[N12] Ga2InAsSb2 [Imm2]: θD from elastic constants = 251.2 K
[DFT (PBEsol)] K2Mg3SiP4 [C222]: E_f = -0.55 eV per atom
[HSE06+BSE] CsCa₂NaCl₆ [R3, no. 146], on the lattice of NaSr2CsCl6: 589 nm refractive index with excitonic contributions included = 1.772
[DFT (PBEsol)] TaAu5 [C2/m]: near-Fermi-level density of states (DOS, window half-width ≈ 0.2 eV) = 0.449 states/eV per atom, Voigt–Reuss–Hill shear modulus = 39.04 GPa, E_VRH = 109.2 GPa, ν (Hill average) = 0.398, longitudinal wave velocity of the polycrystalline aggregate = 3.496 km s⁻¹, S-wave velocity of the polycrystalline material = 1.439 km s⁻¹